Calculated properties

1. (010) SiTi surface (Cmmm), film thickness 10.3 Å: r2SCAN+rVV10 density of states within about 0.2 eV of the Fermi level 0.679 states/eV per atom
2. (11$\bar{2}$0) CoFe surface (R$\bar{3}$m), film thickness 7.4 Å: PBEsol (remark: doubtful) density of states within about 0.2 eV of the Fermi level 1.167 states/eV per atom, spin polarisation near the Fermi level -66.44 %
3. MoP (P-6m2), (11-20) surface, 11.2 Å film: vdW-DF-C09 density of states within about 0.2 eV of the Fermi level 0.729 states/eV per atom
4. PbSe$_{2}$SnTe (R3m): rVV10 density of states within about 0.2 eV of the Fermi level 0.387 states/eV per atom
5. CdMn$_{3}$Te$_{4}$ (P$\bar{3}$m1): PBE (remark: not the ground state) density of states within about 0.2 eV of the Fermi level 0.568 states/eV per atom, spin polarisation near the Fermi level 17.99 %, shear modulus (Hill average) 13.97 GPa, Young's modulus (Hill average) 38.29 GPa, elastic constant C11 73.47 GPa, elastic constant C12 40.69 GPa
6. (110) IrNbTa$_{2}$ surface (Fm$\bar{3}$m), film thickness 4.5 Å: r2SCAN density of states within about 0.2 eV of the Fermi level 1.035 states/eV per atom
7. (111) Ag$_{3}$Pt surface (Pm$\bar{3}$m), film thickness 4.6 Å: LDA (remark: doubtful) density of states within about 0.2 eV of the Fermi level 0.402 states/eV per atom
8. (110) NiSiTa surface (F$\bar{4}$3m), film thickness 4.0 Å: PBEsol density of states within about 0.2 eV of the Fermi level 1.472 states/eV per atom
9. (11$\bar{2}$0) 1H-AlCaSi surface (P$\bar{6}$m2), film thickness 6.3 Å: r2SCAN density of states within about 0.2 eV of the Fermi level 0.488 states/eV per atom
10. (010) C$_{5}$Hf$_{2}$NbTi$_{2}$ surface (Imm2), film thickness 6.7 Å: r2SCAN (remark: doubtful) density of states within about 0.2 eV of the Fermi level 0.190 states/eV per atom
11. (11$\bar{2}$0) CNb$_{2}$S MAX phase surface (P6$_{3}$/mmc), film thickness 8.2 Å: PBEsol density of states within about 0.2 eV of the Fermi level 0.535 states/eV per atom
12. (110) ordered NiGe$_{0.5}$Si$_{0.5}$ surface (Pmm2), film thickness 11.4 Å: PBEsol density of states within about 0.2 eV of the Fermi level 0.259 states/eV per atom
13. (010) ordered W$_{0.6}$Mo$_{0.4}$Si$_{2}$ surface (Fmmm), film thickness 7.8 Å: r2SCAN+rVV10 (remark: doubtful) density of states within about 0.2 eV of the Fermi level 0.461 states/eV per atom
14. (010) NiPtSi$_{2}$ surface (Pmc2$_{1}$), film thickness 11.7 Å: LDA density of states within about 0.2 eV of the Fermi level 0.514 states/eV per atom
15. (001) Co$_{3}$Fe$_{2}$ surface (I4/mmm), film thickness 21.3 Å: PBEsol density of states within about 0.2 eV of the Fermi level 0.721 states/eV per atom, spin polarisation near the Fermi level -58.33 %, largest spin moment on one atom 2.731 μB
16. TaNbP2 (P-6m2), (11-20) surface, 4.9 Å film: PBE density of states within about 0.2 eV of the Fermi level 0.955 states/eV per atom
17. (111) face-centered cubic Sn surface, film thickness 13.9 Å: WC density of states within about 0.2 eV of the Fermi level 0.530 states/eV per atom
18. Al$_{3}$Ir (P6$_{3}$/mmc): PBE density of states within about 0.2 eV of the Fermi level 0.241 states/eV per atom
19. ScNbC2 (R-3m), (11-20) surface, 7.9 Å film: PBEsol density of states within about 0.2 eV of the Fermi level 0.385 states/eV per atom
20. (110) AlCo$_{2}$Nb surface (P4/mmm), film thickness 5.9 Å: r2SCAN density of states within about 0.2 eV of the Fermi level 0.799 states/eV per atom
21. GeSbTi, film, in (100) orientation,, approximately 7 Å thick: PBEsol density of states within about 0.2 eV of the Fermi level 0.750 states/eV per atom
22. (110) CsCl-type CoSi surface, film thickness 11.7 Å: PBEsol density of states within about 0.2 eV of the Fermi level 0.620 states/eV per atom, spin polarisation near the Fermi level -14.82 %, largest spin moment on one atom 0.601 μB
23. (001) rock-salt MnO surface (Fm$\bar{3}$m), film thickness 4.3 Å: PBEsol (remark: not the ground state) density of states within about 0.2 eV of the Fermi level 0.353 states/eV per atom, spin polarisation near the Fermi level -12.86 %, largest spin moment on one atom 4.265 μB
24. YRu2P2 (I4/mmm), (100) surface, 6.0 Å film: AM05 density of states within about 0.2 eV of the Fermi level 0.567 states/eV per atom
25. (111) fluorite-type CoSi$_{2}$ surface, film thickness 9.2 Å: PBE density of states within about 0.2 eV of the Fermi level 0.649 states/eV per atom
26. AuGe2 (Fm-3m), (311) surface, 9.3 Å film: PBEsol density of states within about 0.2 eV of the Fermi level 0.334 states/eV per atom
27. AgIn, (100) film, about 7 Å thick (on the ordered crystal's own axes), with Al for the outermost In: WC (remark: doubtful) density of states within about 0.2 eV of the Fermi level 0.338 states/eV per atom
28. Sc2CN (P4/mmm), (110) surface, 9.2 Å film: PBEsol density of states within about 0.2 eV of the Fermi level 0.503 states/eV per atom
29. (001) STaTe surface (I$\bar{4}$m2), film thickness 5.2 Å: r2SCAN density of states within about 0.2 eV of the Fermi level 0.447 states/eV per atom
30. GeNiPdSi (P2$_{1}$/m): r2SCAN+rVV10 density of states within about 0.2 eV of the Fermi level 0.333 states/eV per atom
31. (11$\bar{2}$0) N$_{2}$NbV surface (P$\bar{6}$m2), film thickness 8.6 Å: LDA density of states within about 0.2 eV of the Fermi level 0.587 states/eV per atom
32. NiMn (R-3m), (10-10) surface, 6.3 Å film: PBEsol (remark: doubtful) density of states within about 0.2 eV of the Fermi level 1.739 states/eV per atom